DFT results

We ran r2SCAN on Pt3ZnGa2 in P4/mmm, tetragonal and found that its shear modulus is 35 GPa and its tensile modulus is 100 GPa.
We ran r2SCAN+rVV10 on Ba2NbAs3 in Pnma, orthorhombic and found that its shear modulus is 21 GPa and its tensile modulus is 55 GPa.
When copper(II) molybdate-III is calculated with r2SCAN, the shear modulus is 53 GPa and the tensile modulus is 137 GPa.
When AgVTeO5 in P2_1/c, monoclinic is calculated with r2SCAN+rVV10, the shear modulus is 21 GPa and the tensile modulus is 56 GPa.
We ran r2SCAN on Cu6RhO8 in P-1, triclinic and found that its shear modulus is 42 GPa and its tensile modulus is 113 GPa.
We ran r2SCAN on Ba4Ni2Ir3In in P2/m and found that its shear modulus is 10 GPa and its tensile modulus is 27 GPa.
When NaHfAu2 in P4/nmm, tetragonal is calculated with r2SCAN, the shear modulus is 19 GPa and the tensile modulus is 47 GPa.
We ran r2SCAN on Hf2TaNbC4 in Imma, orthorhombic and found that its shear modulus is 215 GPa and its tensile modulus is 516 GPa.
We ran r2SCAN+U on WO2 in Pbcn and found that its shear modulus is 50 GPa and its tensile modulus is 142 GPa.
We ran r2SCAN on copper barium tin sulfide in I222, orthorhombic and found that its shear modulus is 13 GPa and its tensile modulus is 34 GPa.
When RuBe2H6 in R-3, rhombohedral is calculated with r2SCAN, the shear modulus is 23 GPa and the tensile modulus is 58 GPa.
When PbSi2O6 in P-31m, trigonal is calculated with r2SCAN+rVV10, the shear modulus is 130 GPa and the tensile modulus is 326 GPa.
We ran r2SCAN on SrHf18C4N17 in C2/m and found that its shear modulus is 96 GPa and its tensile modulus is 242 GPa.
We ran r2SCAN+rVV10 on NiCu2ZnSb2 in I2_12_12_1, orthorhombic and found that its shear modulus is 33 GPa and its tensile modulus is 91 GPa.
When Sn3O4F4 in P-4m2, tetragonal is calculated with r2SCAN+rVV10, the shear modulus is 50 GPa and the tensile modulus is 127 GPa.
When HfTi5C3 in C2/m, monoclinic is calculated with r2SCAN, the shear modulus is 111 GPa and the tensile modulus is 278 GPa.
When CoNi4Zn4Ge2 in Immm, orthorhombic is calculated with LDA, the shear modulus is 55 GPa and the tensile modulus is 150 GPa.
We ran r2SCAN+U on Ni16CrSi7O32 in Cm, monoclinic and found that its shear modulus is 79 GPa and its tensile modulus is 203 GPa.
When CsBiO2 in C2/c is calculated with r2SCAN+rVV10, the shear modulus is 14 GPa and the tensile modulus is 35 GPa.
When NiSn3 in Cmce, orthorhombic is calculated with r2SCAN, the shear modulus is 37 GPa and the tensile modulus is 94 GPa.
When Li2La2Ge3 in Cmcm, orthorhombic is calculated with r2SCAN, the shear modulus is 46 GPa and the tensile modulus is 111 GPa.
When gadolinium titanium niobate in P2_1/c, monoclinic is calculated with r2SCAN, the shear modulus is 77 GPa and the tensile modulus is 200 GPa.
We ran r2SCAN+U+rVV10 on Ni(BF4)F in Pnma and found that its shear modulus is 18 GPa and its tensile modulus is 44 GPa.
We ran r2SCAN+rVV10 on Li2Sr2Sn2Te5 in P-3m1, trigonal and found that its shear modulus is 23 GPa and its tensile modulus is 58 GPa.
We ran r2SCAN on CaNi48Rh15 in P-6m2, hexagonal and found that its shear modulus is 64 GPa and its tensile modulus is 175 GPa.
We ran r2SCAN on Co4Ga3Ge in Im-3m, cubic and found that its shear modulus is 83 GPa and its tensile modulus is 217 GPa.
When RaNi4O8 in R-3m, rhombohedral is calculated with r2SCAN+U, the shear modulus is 43 GPa and the tensile modulus is 112 GPa.
We ran r2SCAN+rVV10 on DyY3S6 in P2_1/m, monoclinic and found that its shear modulus is 43 GPa and its tensile modulus is 112 GPa.
We ran r2SCAN on CsSc4S6 in P2_1/m, monoclinic and found that its shear modulus is 21 GPa and its tensile modulus is 55 GPa.
We ran r2SCAN on Sc3Ni8Pt in R3m, rhombohedral and found that its shear modulus is 80 GPa and its tensile modulus is 208 GPa.
We ran r2SCAN on Sc3C2Cl in P6_3/mmc, hexagonal and found that its shear modulus is 70 GPa and its tensile modulus is 173 GPa.
When BaYbO2 in R-3m, rhombohedral is calculated with LDA, the shear modulus is 71 GPa and the tensile modulus is 176 GPa.